Simulation summary

(101)-oriented alpha-cristobalite SiO$_2$ with a silanol number of 4.9 OH/nm2 (all single silanols), reaction O-AlMe(OiPr)* + NH2 → O-Al(OiPr)(CH2)* + NH3 (hydrogen abstraction by a radical; following O-H* + AlMe2(OiPr) → O-AlMe(OiPr)* + CH4; the grafted Al is bonded to one O and one OH of the surface), 1.63 nm² cell by transition-state theory on HSE06-D3(BJ)//r²SCAN+rVV10 (remark: not checked against measurements; a higher saddle may lie on the way; a lower path may exist; depends by tenths of an eV on whether the radical is hydrogen-bonded; depends on whether the radical takes a hydrogen bond) → log10 of the rate constant (s⁻¹) for reaction from the adsorbed state at 100 °C 2.8, log10 of the rate constant (s⁻¹) for reaction from the adsorbed state at 200 °C 5.2